First-principles data

According to HSE06, the complex formed by the O self-interstitial and a Ge substitutional on Si in low quartz (SiO<sub>2</sub>) (charge +1, spin 1/2, about C1 symmetry, nucleus: Si with 4 O at 1.61 to 1.64 Å, 3.22 Å from the atom with the most spin) (remark: the isotropic part lacks core polarization) has an isotropic ²⁹Si hyperfine coupling a of -0.34 MHz and an axial ²⁹Si hyperfine coupling b (A∥ = a + 2b) of -0.36 MHz. According to rev-vdW-DF2//r2SCAN+rVV10, the reaction O-H* + O-Mg(C5H5)* → (O)2Mg* + CpH (later ligand exchange; following O-H* + MgCp2 → O-Mg(C5H5)* + CpH; the grafted Mg is bonded to one O and one OH of the surface) on amorphous InGaZnO<sub>4</sub> with 6.9 OH/nm² (1.16 nm² cell) (remark: r2SCAN+rVV10 missed its lab check on barriers; may be largely strain; one patch of a glass that a learned potential made) has an activation barrier of 0.46 eV, a reverse barrier (from the adsorbed products) of 0.33 eV and an overall barrier (largest rise from any state to a later one, desorption included) of 0.87 eV. According to r2SCAN+rVV10//rev-vdW-DF2, NH<sub>2</sub>N* dissociation into NH<sub>2</sub>* and N* on the N/Ti-terminated TiN(100) surface (remark: not checked against measurements) has a reaction energy (each species adsorbed separately) of -0.41 eV. According to CCSD(T)//ωB97X-D3(BJ), Br⁻ formation from gaseous SiHBrI<sub>2</sub> by electron-induced ion-pair dissociation, leaving SiHI<sub>2</sub>⁺ (remark: not checked against measurements) has a thermochemical threshold energy at 0 K of 7.79 eV. According to r2SCAN on r2SCAN+rVV10 geometries, a C atom (bonded to 3 H and N; one of 2 alike) of intact adsorbed SiMe3(NMe2) on adsorbate-free Al (111) facet (coverage 0.91 per nm²) (remark: the hole is probably overscreened in this small cell) has a Bader charge of C (with the core hole, counting its charge) of -0.84 e and an adsorbate's gain of Bader electrons with the core hole (which overstates the charge transfer) of 0.38. According to r2SCAN+rVV10, the previously adsorbate-free (110) face of rutile-structure SnO<sub>2</sub> loaded with 1.6 HCl per square nanometer (1.29 nm² cell) (remark: from a provisional projection; sensitive to the slab's thickness) has a mean ICOHP of the intact back bonds to O before the modification (surface Sn bonded to 1 Cl of the added atoms) of -5.00 eV and a mean ICOHP of the intact back bonds to O after the modification (surface Sn bonded to 1 Cl of the added atoms) of -4.40 eV. At the r²SCAN level, an O atom (bonded to 4 Zn; 3.54 Å from the defect) at an O vacancy holding one H (charge +1; as H on metal; the missing O was bonded to 1 In and 3 Zn; nearest metals In at 1.9 Å, Zn at 2.0 Å, Zn at 2.0 Å, Zn at 2.3 Å and Zn at 3.4 Å) in amorphous oxide of In and Zn in the atomic ratio 1:3 (remark: not checked against measurements; a learned potential made the glass; includes a lasting rearrangement of the glass; without the cell's charged background, about 0.2 eV higher per unit of positive charge; with the core hole its sign may differ) shows an initial-state O 1s binding-energy shift (relative to its element's mean in the defect-free film) of 0.03 eV and an initial-state O 1s binding-energy shift (relative to the same atom without the defect) of 0.04 eV. According to LAK + Landauer transport, the stacking fault on (1 1 0) with displacement vector 1/4[1 -1 1] in C11b WSi2 (remark: the same calculation in r2SCAN missed its lab check on pure metals' clean boundaries; sensitive to the cell, as the crystal has few channels) has a specific resistance of 30.2 fΩ m², a mean electron reflection probability of 79.5 % and a Landauer conductance per area of 0.02631 ×10¹⁵ S/m². According to CCSD(T)//ωB97X-D3(BJ), O⁻ formation from gaseous IrO<sub>4</sub> by electron-induced ion-pair dissociation, leaving IrO<sub>3</sub>⁺ (remark: not checked against measurements; some of this molecule's thresholds have a large triples correction) has a thermochemical threshold energy at 0 K of 11.37 eV. According to r2SCAN + T-matrix and Boltzmann transport, interstitial Li in diamond-cubic Ge (Fd-3m) (charge +1, no free-carrier scattering, 1e20 defects/cm³) (remark: this method missed its lab check on dopants that give free carriers) has a mean phonon-defect scattering rate from the force-constant change alone (0.5 THz) of 0.0011 ns⁻¹, a mean phonon-defect scattering rate from the force-constant change alone (1 THz) of 0.024 ns⁻¹, a mean phonon-defect scattering rate from the force-constant change alone (1.5 THz) of 0.20 ns⁻¹, a mean phonon-defect scattering rate from the force-constant change alone (2 THz) of 3.6 ns⁻¹, a mean phonon-defect scattering rate from the force-constant change alone (3 THz) of 19 ns⁻¹ and a mean phonon-defect scattering rate from the force-constant change alone (4 THz) of 15 ns⁻¹. At the HSE06+D3(BJ)//r2SCAN+rVV10 level, a 6-atom cobalt nucleus on the surface of monolayer WS<sub>2</sub> (unreacted with the surface) (remark: the same calculation in r2SCAN+rVV10 missed its lab check; rests on an intact structure that is metastable against reacting with the surface; the program warned about an electronic state) shows an energy of the heaped or upright form less the flat-lying form of -0.18 eV. According to PBE0-D3(BJ)//ωB97X-D3(BJ), the gas-phase abstraction Ru(cymene)(chd) + H → Ru(cyclo[C(CH(CH3)2)CHCHC(CH2)CHCH])(chd) + H2 (chd: 1,3-cyclohexadiene, cymene: p-cymene) (remark: the same calculation in ωB97M-V missed its lab check on activation energies) has an activation enthalpy at 298 K (from separated reactants, doublet path) of 9.8 kJ/mol. At the harmonic transition-state theory on RPBE//rev-vdW-DF2 level, the reaction Hf(N(CH3)2)(NH)* → Hf(N(CH3)2)* + NH* on Hf/N-terminated HfN(100) (remark: the program warned about an electronic state) shows a log10 of the forward rate constant in s⁻¹ (200 °C) of -12.7, a log10 of the forward rate constant in s⁻¹ (300 °C) of -8.2, a log10 of the forward rate constant in s⁻¹ (400 °C) of -5.1 and a log10 of the backward rate constant in s⁻¹ (300 °C, per site at unit coverages) of 9.7. At the r²SCAN level, Ru (P6<sub>3</sub>/mmc, hexagonal) (in compression along [2-1-10], other stresses relaxed) (remark: past the first instability in r2SCAN) shows a volume change (at 18% compressive strain) of -1.4 %. At the HSE06 on r2SCAN geometries level, a Ga atom (neighbours O at 1.80, 1.86 and 1.89 Å; nearest metal Ga at 2.92 Å; 1.84 Å from the defect) with the most spin in its sphere at an O vacancy (charge +1; the missing O was bonded to 1 In and 3 Ga; nearest metals Ga at 1.8 Å, Ga at 1.8 Å, Ga at 2.3 Å, In at 2.8 Å and Ga at 3.1 Å) in amorphous In-Ga oxide (In:Ga = 1:2) (remark: a learned potential made the glass; this form is never the stable one in HSE06) shows a net s spin on the atom (in its PAW sphere) of 0.113 electrons, a net p spin on the atom (in its PAW sphere) of 0.116 electrons and a net d spin on the atom (in its PAW sphere) of 0.009 electrons. At the PBEsol ΔSCF on r2SCAN+rVV10 geometries level, an N atom (in C2H9N2Si; bonded to 2 H and Si) of the adsorbed product of the step N-SiH(NMe2)2* + NH3 → N-SiH(NH2)(NMe2)* + HNMe2 (earlier: SiH(NMe2)3 binds at N-H and loses NMe2 as HNMe2) on β-Si<sub>3</sub>N<sub>4</sub>(0001) slab terminated by 6.0 NH<sub>2</sub> and 6.0 NH per square nanometer of surface (coverage 0.67 per nm²) (remark: its lab check passed, but had no case like this; the product may have lower forms) shows a core-level N 1s binding energy (from the vacuum level of the adsorbate-free surface, calibrated to one measured line) of 402.74 eV and a core-level N 1s binding-energy shift (relative to the substrate's own line) of 2.19 eV. According to DD-PBE0, amorphous In_2Ga_2Zn_1O_x (remark: a learned potential made the glass; larger cells give narrower gaps) has a calculated gap with tail states of 3.48 eV. At the optB88-vdW//r2SCAN+rVV10 level, the reaction BuSH → SBu* + H* (by S-H scission; BuSH = butanethiol) on bare Cu(100) (1.01 nm² cell) (remark: r2SCAN+rVV10 missed its lab check on barriers) shows an activation barrier (from the adsorbed state) of 0.48 eV and a transition-state energy (relative to the separated reactants) of -0.60 eV. According to r2SCAN on r2SCAN+rVV10 geometries, the reaction Mg-O + H2O → Mg-OH + H-O of one molecule with one Mg-O bond in CaMgSi<sub>2</sub>O<sub>6</sub> (amorphous) (mean over 3 typical bonds) (remark: barely checked against measurements; a learned potential made the glass; probably about 0.2 eV too low, to judge by coupled cluster on molecules; the search is unsure in glasses with a metal; at some sites the attacked bond doesn't fully break) has a transition-state energy (relative to the free gas and the empty glass) of 1.00 eV. At the r²SCAN level, an O atom (bonded to 2 In and 1 Ga; to 3 In and 1 Ga without the defect; 3.26 Å from the defect) at interstitial H (charge -1; as a hydroxyl; nearest metals In at 2.6 Å, In at 2.7 Å, In at 3.0 Å, Zn at 3.0 Å and In at 3.2 Å) in amorphous InGaZnO_x (In/Ga/Zn molar ratio 4/2/3) (remark: not checked against measurements; a learned potential made the glass; metals trap two of the electrons, and in HSE06 such forms are almost never as stable as charge +1; without the cell's charged background, about 0.2 eV higher per unit of positive charge; with the core hole its sign may differ) shows an initial-state O 1s binding-energy shift (relative to its element's mean in the defect-free film) of -0.66 eV and an initial-state O 1s binding-energy shift (relative to the same atom without the defect) of -1.02 eV. According to PBE0-D4//rev-vdW-DF2, solid Zr(C5H15N2Si)3Cl (C5H15N2Si has SMILES CN(C)[N-][Si](C)(C)C) (molecular crystal, space group P21/c, 4 formula units per primitive cell) (remark: the same calculation in rev-vdW-DF2 missed its lab check on differences between like compounds) has a static sublimation energy (no vibrations) of 121.7 kJ/mol, a sublimation enthalpy at 298 K (estimated as the static energy minus 2RT) of 116.7 kJ/mol and a D4 dispersion part of the static sublimation energy of 124.0 kJ/mol. According to HSE06 + Boltzmann transport with a constant mean free path, Mg<sub>2</sub>Ga (P-62c, hexagonal) (r2SCAN structure) (remark: the same calculation in r2SCAN missed its lab check) has an ordinary weak-field Hall coefficient at 295 K (negative if electron-like) (field along a) of -0.132 ×10⁻¹⁰ m³/C, an ordinary weak-field Hall coefficient at 295 K (negative if electron-like) (field along c) of 2.25 ×10⁻¹⁰ m³/C and an ordinary weak-field Hall coefficient at 295 K (negative if electron-like) (averaged over directions) of 0.661 ×10⁻¹⁰ m³/C. According to LDA, wurtzite Al<sub>0.67</sub>Sc<sub>0.33</sub>N in which Ti replaces 8.33% of the cations and C replaces 8.33% of the anions (stress-free, one quasi-random Al28Sc16Ti4C4N44 cell, single domain) (remark: not checked against measurements) has an elastic constant C11 of 303 GPa, an elastic constant C12 of 169 GPa, an elastic constant C13 of 144 GPa, an elastic constant C33 of 158 GPa and an elastic constant C44 of 110 GPa. According to LDA, Pca2₁ Hf<sub>0.5</sub>Zr<sub>0.5</sub>O<sub>2</sub> with 6.25% Al on cation sites, compensated by vacancies on 1.56% of O sites ((111) film at +1% biaxial strain, one quasi-random Hf15Zr15Al2O63 cell, uniform polarization reversal with oxygen crossing the cation planes, through Pbcm) (remark: the same calculation in r2SCAN+rVV10 missed its lab check; real films switch at far lower fields) has an intrinsic coercive field from the path's steepest slope (forward) of 17.5 MV/cm and an intrinsic coercive field from the path's steepest slope (backward) of 17.8 MV/cm.